DFT results

We ran PBEsol on ScIr₃B₂ in P6/mmm, No. 191 (wavelength: 633, thickness: 10) and found that its b* value is -1, its chroma in the L*a*b* color space is 1, its α_sol (flat surface) is 49 %, its visible light transmission (VLT) at 10 nm film thickness is 23 %, its spectral bandwidth of optical hyperbolicity is 0.00 eV and its ΔR between polarizations at 633 nm is 5 points.
When Ni₂Rh in Immm, No. 71 is calculated with r2SCAN, the cell volume per atom is 12 Å3/atom.